tetragonal BeMgCd2Te4 (#111) (ε_biax = -0.8% in the (001) plane) was studied in PBEsol, where its lowest optical phonon at the zone centre (negative if imaginary) equals 35.08 cm⁻¹, its mean electronic relative permittivity equals 7.681, its long-wavelength refractive index (mean over directions) equals 2.771 and its birefringence (extraordinary less ordinary index) equals 0.034.
Within r2SCAN0+SOC, tetragonal Cs2ZnCl2Br2 (#139) (lattice parameters set to Cs2CdCl2Br2 values) is found to have a calculated smallest direct gap of 5.284 eV.
hexagonal Ni3CuSn2 (#191) was studied in LDA (remark: doubtful: it includes the strain energy of another functional's geometry), where its formation energy equals 0.0 eV/atom.
Within HSE06, orthorhombic BaScMg (#74) (remark: doubtful: the average over energy may be far from the value at the Fermi level itself, and can even change the other way) is found to have a density of states within about 0.2 eV of the Fermi level of 0.887 states/eV per atom.
NiAg2In4 (R-3m) was studied in PBEsol, where its volume equals 21 Å³/atom.
Within PET-OMAD-S (machine-learned potential), trigonal Mg2Zn2S3Te (#156) is found to have a shear modulus (Hill average) of 20.50 GPa, a Young's modulus (Hill average) of 54.79 GPa, an elastic constant C11 of 82.46 GPa, an elastic constant C12 of 43.65 GPa, an elastic constant C13 of 37.03 GPa and an elastic constant C33 of 103.3 GPa.
NaRbK2OI2 (I4mm) was studied in HSE06 (remark: doubtful), where its hole mass (harmonic mean over directions) equals 1.769 m_e.
Within SCAN+rVV10, trigonal Al2BPAs2 (#156) is found to have an electron effective mass of 0.19 m_e.